First-principles data

Tl$_2$CdSiTe$_4$ in I-42m was studied in r2SCAN+rVV10, where its density equals 6.99 g/cm³, its energy relative to the most stable decomposition products equals -20 meV per atom and its energy of cohesion equals 2.96 eV/atom. Experimentally, Tl2CdSiTe4 (I-42m) has a density of 7.075 g/cm³ (tetragonal, X-ray density).

Within Boltzmann equation in the hybrid HSE06, In$_5$PbSb$_3$Te in P1 (temperature: 300) is found to have an average phonon linewidth as a percentage of frequency at 300 K from a BTE calculation at the HSE06 level of 1.35 % and a relative weight of the Wigner coherence term in κ$_{lat}$ at 300 K (BTE with the HSE06 hybrid functional) of 1.92 %.

Within r2SCAN+rVV10, NaLi$_2$Bi in Fm-3m is found to have an E$_f$ of -0.60 eV/atom.

Within Boltzmann equation in r2SCAN+rVV10, CdAlSbTe in R3m is found to have a r2SCAN BTE coherent share of κ$_{lat}$ at 300 K of 0.47 %, a r2SCAN+rVV10 anisotropy ratio (max/min) of the lattice thermal conductivity at 300 K of 1.4, a lattice thermal conductivity along the least conductive direction at 300 K (dispersion-corrected r2SCAN) of 6.47 W/mK, a mean relative phonon linewidth at 300 K (dispersion-corrected r2SCAN) of 1.0 % and an average lattice thermal conductivity at 300 K from the Boltzmann transport equation with r2SCAN of 8.18 W/mK.